LuBiO3 (space group P21/m)
functional: r2SCANh
theoretical smallest valence-to-conduction band separation at the same k-point: 3.68 eV
mass per unit volume: 10.27 g/cm^3

PoI₄ (space group #15)
functional: r2SCAN+rVV10
mass per unit volume: 5.55 g/cm^3
E_compound − E_competing phases: -95 meV per atom
cohesive energy: 1.88 eV/atom

ZrNb3 (space group Fm-3m)
functional: GGA-PBE
bulk modulus K: 144 GPa

LaTa2O6 (space group C2/c)
functional: r²SCAN
atomic volume: 13.7 Å3/atom

Sc₂Mg₃Si₃O₁₂ (space group #62)
functional: r²SCAN
formation energy: -3.26 eV/atom

IrRuO₄ (space group #65)
functional: r²SCAN
mass per unit volume: 9.40 g/cm^3
cohesive energy: 5.21 eV/atom
electronic density of states at the Fermi level N(E_F): 0.407 per eV per atom

FeSb₂O₆ (space group #136)
functional: r2SCAN+U
G-modulus: 98.3 GPa
Young's modulus E: 253 GPa

Ni₃O₄H (space group #12)
functional: r2SCAN+U
largest local moment: 1.66 Bohr magnetons
volume magnetization μ_0M: 0.16 T
E(lowest non-FM order) − E(FM): -73.3 meV per magnetic atom

CuScSi (space group #62)
functional: GGA-PBE
bulk modulus K: 114 GPa

Sb2TeSe2 (space group R3m)
functional: rev-vdW-DF2
mass per unit volume: 6.09 g/cm^3
E_compound − E_competing phases: -4 meV per atom

BiPd₂LaSb (space group #129)
functional: r²SCAN
bulk modulus K: 91 GPa

TaBaLiSe₄ (space group #82)
functional: r2SCANh
theoretical bandgap energy: 2.41 eV